rhombohedral Ca1 Co3 Ge3 O12 Si1 in R3̄, No. 148
functional: LDA+U
largest spin moment on one atom: 2.706 μB

VOI in P2/c
functional: r2SCAN+rVV10
magnetic moment: 0.0 μB per atom

trigonal ordered In₀.₂₅Ga₀.₇₅TlSe₂ in P3m1, No. 156
functional: MACE-MPA-0+D3(BJ) (machine-learned potential)
volume: 28 Å³ per atom

rhombohedral Au1 H2 Li1 in R3̄m, No. 166
functional: HSE06
lattice constant a: 3.226 Å
lattice constant c: 14.35 Å
density: 7.930 g/cm³
mean distance to the nearest neighbour: 1.737 Å

monoclinic C3 Hf1 N1 Ta4 in Cm, No. 8, uniaxial strain ε = +1% along [100]
functional: PBEsol
density of states within about 0.2 eV of the Fermi level: 0.426 states/eV per atom
energy relative to the unstrained cell: 1.421 meV/atom
uniaxial stress, positive in tension: 3.828 GPa

monoclinic Co1 Fe5 Ge1 Mn1 in P2/m, No. 10
functional: r²SCAN
remark: doubtful: the average over energy may be far from the value at the Fermi level itself, and can even change the other way
density of states within about 0.4 eV of the Fermi level: 0.597 states/eV per atom

tetragonal ordered SrMg₀.₅Hg₀.₅As₂ in I4̄m2, No. 119
functional: r²SCAN
density of states within about 0.2 eV of the Fermi level: 0.149 states/eV per atom

tetragonal Ag1 Ga2 Na1 Se4 in I4̄2m, No. 121
functional: MACE-MPA-0 (machine-learned potential)
remark: without LO-TO splitting
highest zone-center phonon: 233 cm⁻¹

Cu2MnTiS4 in Fmm2
functional: r²SCAN
electron effective mass: 0.79 electron masses

cubic Nb1 O2 in Pa3̄, No. 205
functional: PBEsol
calculated band gap: 0.0 eV
experimental value: Nb1 O2 (I41/a): band gap = 0.88 eV

tetragonal Fe1 Ru6 Sb1 in P4/mmm, No. 123, in the unit cell of FeNi₆Sb
functional: PBEsol
mean distance to the nearest neighbour: 2.475 Å
mean distance from the Ru site to its 12 nearest neighbours: 2.538 Å

orthorhombic C1 Te2 in Pbcn, No. 60, pressure: 1.5 GPa
functional: PET-OMat-S+D3(BJ) (machine-learned potential)
volume: 26 Å³ per atom